Simulation summary

Task: estimate the GGA-PBE result for MgZnGe2O6 in R3, no. 146.
Answer: mean atomic volume 10.2 Å3/atom

Task: estimate the r2SCANh result for In4P3As in Amm2.
Answer: computed lowest direct band-gap energy E_dir 1.012 eV